First-principles data

baddeleyite-type HfO₂, boron interstitial (Bᵢ), net magnetization 0 μB (q = +3), 1 μB (q = +2), metastable geometry for q = +3 by HSE (remark: one charge is never the lowest (negative U); from an extrapolated curve; such barriers missed their lab check, and real ones can be far lower) -> ΔEb for electron capture, q = +3 (classical, from potential energy curves along the configuration coordinate) 0.00 eV, Marcus-theory energy barrier to electron capture, initial charge +3 0.01 eV